Simulation summary

1. (010) NbMo4 surface (Fmmm), 4.5 Å film: DFT (LDA) electronic density of states near the Fermi level (within about 0.2 eV) 0.907 states/eV per atom
2. (10-10) W3Mo3Al2 surface (R32), 8.1 Å film: DFT-HSE06 electronic density of states near the Fermi level (within about 0.2 eV) 0.516 states/eV per atom
3. (010) RbBi2Br7 surface (P-1), 9.1 Å film: DFT (LDA) ionization energy 6.8 eV
4. Sr2AgBi (Fm-3m): TM (remark: doubtful: it includes the strain energy of another functional's geometry) ΔE_f -0.6 eV per atom
5. SnO (Pca2_1), two-dimensional crystal, 2 layers: rVV10 electron affinity (EA) 3.0 eV [experimental value: SnO (P4/nmm): electron affinity 3.8 eV (printed film about 4 nm thick, UPS)]
6. Y8Ti, (100) surface slab, about 10 Å thick ({110} on the underlying cubic axes): DFT-r2SCAN electronic density of states near the Fermi level (within about 0.2 eV) 1.600 states/eV per atom
7. (100) NbNiGe surface (Pnma), 9.4 Å film: DFT-r2SCAN mean NN distance 2.434 angstrom, slab thickness d between the centres of the outermost atoms 9.092 angstrom, closest atom–atom distance 2.282 angstrom
8. HfZr4Zn (P4/mmm): DFT-PBEsol ΔE_f -0.1 eV per atom
9. TaCoSi (F-43m), Hf substituting for Ta, 1 in 8: r²SCAN+SOC substitution energy E_sub 0.4 eV
10. In3BiTe (P2_1/m): PET-MAD-S 1.6 (machine-learned potential) (remark: doubtful: it relaxed to a cell whose proportions differ from the given one's by over 8%; without LO-TO splitting) highest-frequency Γ mode without LO–TO splitting 136 cm^-1
11. BaTi2AlO6 (Cm): DFT-PBEsol (remark: doubtful: the moment doesn't fit the electron count, so bands are partly filled on this k-mesh) electronic density of states near the Fermi level (within about 0.4 eV) 0.366 states/eV per atom, spin polarisation of the electronic states near the Fermi level 52.67 %, largest single-site spin moment (m_max) 0.431 μB
12. (101) CoPt surface (P4/nmm), 10.0 Å film: DFT-r2SCAN net magnetization 1.2 μB per atom
13. Cs2KMoF6 (Fm-3m), Ra substituting for Cs, 1 in 6: BEEF-vdW (remark: doubtful: it includes the strain energy of another functional's geometry) substitution energy E_sub 0.9 eV
14. KClF6 (R-3), S substituting for Cl, 1 in 4: DFT (LDA) (remark: doubtful: it includes the strain energy of another functional's geometry) substitution energy E_sub -4.8 eV
15. Cu2GeSSe2 (Cmc21): DFT-PBEsol ΔE_f -0.3 eV per atom
16. MgCdZn2Se4 (I-42m), S atom occupying a Se lattice site, 1 in 16: DFT-PBEsol substitution energy E_sub -0.3 eV